DFT results

According to HISS, RbAu2PSe4 (I222) has a computed band gap of 2.53 eV.
At the DFT-PBEsol level, a neutral Ag-on-Sc antisite (next to 4 Ag and 9 Sc) in Sc4RuAg (P4/mmm) (24-atom cell) shows a density of states within about 0.4 eV of the Fermi level of 1.053 states/eV per atom.
At the SOGGA level, Ti8NiIrCo2 (I4/mmm) shows a density of states within about 0.4 eV of the Fermi level of 0.888 states/eV per atom, a spin polarisation near the Fermi level of 0.01 % and a largest spin moment on one atom of 0.350 μB.
At the DFT (r2SCAN) level, the Ca(Y) defect in YNbNi2Sn2 (R3m) (1 of 4 replaced) shows a substitution energy of 1.21 eV.
According to DFT-PBEsol, NaBa2Sr2Ta3O12 (Fmmm) has a highest zone-centre vibration of the computed cell of 840.3 cm⁻¹.
According to r²SCAN+rVV10, the Cr(Cu)^{0} defect in BaCuCrAs2 (I-4m2) (25-atom simulation cell, with respect to the elemental phases) (remark: doubtful: it includes the strain energy of another functional's geometry) has a formation energy of 0.07 eV.
At the DFT-PBEsol level, Zn substituting for Al (8-fold site) in HfNi4Al3 (R-3m) (1 in 12) shows a density of states within about 0.4 eV of the Fermi level of 0.526 states/eV per atom.
At the PBEsol+DMFT level, PdPtSn4 (P4/mmm) shows a largest lasting moment of a d shell in the paramagnet of 0.023 μB, a largest instantaneous moment of a d shell of 0.711 μB and a mass enhancement of the quasiparticles of 1.004.
At the BEEF-vdW level, Ba2Sr2Pd (P4/mmm) shows a density of states within about 0.4 eV of the Fermi level of 0.855 states/eV per atom.
At the PET-MAD-S 1.6 (machine-learned potential) level, the (110) surface of Pb4SnSSe4 (I4/m) (13.5 Å film) shows a surface energy of 0.27 J/m².
According to DFT (LDA), Zr5Sb3P (P63/mcm) has a density of states within about 0.4 eV of the Fermi level of 0.577 states/eV per atom.
At the HSE06+D3 level, a sheet of ordered W0.5Mo0.5S1.5Se0.5 (Pmn21) (number of layers: 3) (remark: doubtful) shows an electron affinity of 4.72 eV.
According to hybrid DFT (HSE06), the Si(Ga) defect in ordered In0.75Ga0.25As (P3m1) (1 of 4 replaced) has a computed gap between filled and empty levels of 0.000 eV.
At the mBEEF level, the Sb(S) defect (next to 3 Re) in TaRe3S4Te4 (R3m) (1 of 16 replaced) shows a density of states within about 0.4 eV of the Fermi level of 0.381 states/eV per atom.
At the hybrid DFT (HSE06) level, Ga substituting for Al (site 1 of 2) in CuAl3 (I4/mmm) (1 in 24) shows a density of states within about 0.4 eV of the Fermi level of 0.316 states/eV per atom.
According to HISS, the (100) facet of AgAl3 (P4/nmm) (thickness t = 7.2 Å) (remark: doubtful: it includes the strain energy of another functional's geometry) has a surface energy of 1.04 J/m².